formula & space group & case & method & E$_{surf}$ [J/m²] \\
\hline
Ba1 Fe1 P2 W1 & I-4m2 & (100) surface, 5.8 Å thick film & PET-OMat-S (machine-learned potential) & 1.30 \\